r²SCAN+rVV10 run on 2,2,6,6-tetramethyl-3,5-heptanedione (enol) adsorbed on bare Ru(0001), associative (non-dissociative) adsorption at 0.63 nm⁻² finished: minimum O-Ru distance between adsorbate O and surface Ru = 2.03 Å, minimum C-Ru distance between adsorbate C and surface Ru = 2.14 Å, minimum H-Ru distance between adsorbate H and surface Ru = 2.02 Å, largest C-O bond length change, adsorbed minus free molecule = 0.135 Å, largest change in C-C bond length on adsorption = 0.080 Å, largest C-H bond length change, adsorbed minus free molecule = 0.030 Å